formula & system & theory & remark & result \\
\hline
CuZn(110)/bixbyite-type indium oxide (110) & - & r2SCAN+rVV10 & - & spacing 2.05 Å \\
aluminum diboride (0001)/Ga₄GeO₈(201̄) contact & - & r2SCAN+rVV10 with HSE06 band edges & this method failed a lab check: a barrier's change between two metals on one substrate & electron barrier -0.36 eV; hole barrier 4.60 eV \\
iridium(111)/scandium diboride (101̄1) & - & r2SCAN+rVV10 & - & spacing 1.79 Å \\
calcium orthogermanate (100)/zirconium(IV) nitride (100) & - & r2SCAN+rVV10 & - & work of separation 1.47 J/m²; shortest distance across 2.04 Å; interface dipole -2.29 eV \\
cuprous oxide (111) deposited on ruthenium diarsenide (010) & - & r2SCAN+rVV10 with HSE06 band edges & - & valence offset (film less substrate) -0.04 eV; conduction offset (film less substrate) 0.91 eV \\
OsAl₂(001) deposited on zinc selenide (110) & - & r2SCAN+rVV10 with HSE06 band edges & - & valence offset (film less substrate) 0.79 eV; conduction offset (film less substrate) -0.52 eV \\
molybdenum disilicide/β-Ga₂O₃(001) Schottky junction & - & r2SCAN & - & interface energy 1.77 J/m² \\
osmium(0001)/calcium fluoride (110) & - & r2SCAN+rVV10 with HSE06 band edges & - & electron barrier 4.59 eV \\
film of Ru₃Fe on hafnium oxide & - & r2SCAN with HSE06 band edges & a learned potential made the glass; doubtful & hole barrier 3.485 eV \\
hafnium ditelluride (0001)/barium orthostannate (001) & - & r2SCAN+rVV10 & this method failed a lab check: work of separation & work of separation 0.33 J/m² \\
lanthanum hafnate (110)/CdZnTe₂(100) [zincblende (110)] & - & r2SCAN+rVV10 & - & work of separation 0.49 J/m²; shortest distance across 1.91 Å; interface dipole -1.22 eV \\
Fm-3m YSb(100) on Fd-3m LaNi2(111) & - & r2SCAN+rVV10 & - & shortest distance across 2.63 Å; contact potential 0.67 eV \\
zirconium(IV) nitride (100) deposited on erbium oxyselenide (0001) & - & r2SCAN+rVV10 with HSE06 band edges & 4f levels left out & valence offset (film less substrate) -0.64 eV; conduction offset (film less substrate) -1.65 eV \\
R-3m Sb2Te3(0001) on Pnma GdScO3(110) & - & r2SCAN+rVV10 & - & work of separation 0.36 J/m²; shortest distance across 3.10 Å; interface dipole 0.52 eV \\
rhodium monotelluride (101̄0)/red lead (100) & - & r2SCAN+rVV10 & this method failed a lab check: work of separation & work of separation 0.34 J/m² \\
Yb₃Ge₅/AlGaN₂(101̄0) Schottky junction & - & r2SCAN with HSE06 band edges & this method failed its lab check & electron barrier 1.45 eV; hole barrier 2.73 eV \\
lanthanum indate (110)/silver cobalt oxide (0001) & - & r2SCAN+rVV10 & - & work of separation 1.71 J/m²; shortest distance across 2.11 Å; interface dipole -1.18 eV \\
HfGe/indium phosphide (110) Schottky junction & - & r2SCAN with HSE06 band edges & this method failed its lab check & electron barrier 0.21 eV; hole barrier 1.13 eV \\
chromium/β-Ga₂O₃(001) Schottky junction & - & r2SCAN with HSE06 band edges & this method failed its lab check & electron barrier 0.21 eV; hole barrier 3.97 eV \\
Mg₂Y/InAlP₂(110) Schottky junction & - & r2SCAN & - & interface energy -0.73 J/m² \\
silicon ditelluride (011̄1)/tin(IV) fluoride (001) contact & - & r2SCAN+rVV10 with HSE06 band edges & this method failed a lab check: a barrier's change between two metals on one substrate & electron barrier 0.08 eV; hole barrier 5.46 eV \\
Mo₃B₂(100)/Ba₃P₄(110) & - & r2SCAN+rVV10 & this method failed a lab check: work of separation & work of separation 2.58 J/m² \\
zirconium(101̄0)/Ba₄As₂O(001) contact & - & r2SCAN+rVV10 with HSE06 band edges & this method failed a lab check: a barrier's change between two metals on one substrate & electron barrier 0.01 eV; hole barrier 1.13 eV \\
Ta₂Ni(211)/boron subphosphide (101̄1) & - & r2SCAN+rVV10 & this method failed a lab check: work of separation & work of separation 4.47 J/m² \\
P42/mmc PtS(100) on R-3m Ge4As2Te7(0001) & - & r2SCAN+rVV10 with HSE06 band edges & - & valence offset (film less substrate) -0.29 eV \\
V₃B₂/InGaP₂(001) Schottky junction & - & r2SCAN & - & interface energy 0.46 J/m² \\
film of crystalline rhenium on alumina & - & r2SCAN & a learned potential made the glass; this method failed its lab check & effective work function 4.614 eV \\
B in place of Si at the interface of TiSi(010) on Si(110) & 1.59×10¹⁴ per cm² & r2SCAN & the contact is strongly strained; an idealized interface; this method failed its lab check & energy relative to the main interface site (in place of Si, in the interior of Si) 1.32 eV; energy relative to the main interface site (in place of Si, in the fifth atomic layer of Si) 1.12 eV; energy relative to the main interface site (in place of Si, in the third atomic layer of Si) 0.80 eV; energy relative to the main interface site (in place of Si, in the first atomic layer of Si) 0.35 eV; energy relative to the main interface site (in place of Si, in the first atomic layer of TiSi) 0.00 eV; energy relative to the main interface site (in place of Si, in the second atomic layer of TiSi) 0.23 eV \\
Lu₃Si₅/silicon(110) Schottky junction, with S segregation & - & r2SCAN with HSE06 band edges & this method failed its lab check & electron barrier 0.72 eV; hole barrier 0.40 eV \\
tungsten disilicide/silicon(100) Schottky junction, with Ir segregation & - & r2SCAN & - & interface energy 1.32 J/m² \\
potassium(110)/Ti-terminated titanium diboride (0001) & - & r2SCAN+rVV10 & - & work of separation 1.15 J/m²; work of adhesion (at most twice the metal's surface energy) 0.26 J/m²; contact angle 0 degrees; spacing 3.26 Å \\
Im-3m Nb(111) on P63/mmc Ru(0001) & - & r2SCAN+rVV10 & - & work of separation 4.60 J/m²; shortest distance across 2.50 Å; contact potential -1.24 eV \\